First-principles data

1. Zr4Ni8AlGaSb2 (C2/m): HISS density of states within about 0.4 eV of the Fermi energy 0.364 states/eV per atom
2. SrPdTe (P-6m2), neutral Te monovacancy (V_Te) (site 2 of 2), 36 atoms per supercell: optB88-vdW density of states within about 0.4 eV of the Fermi energy 0.151 states/eV per atom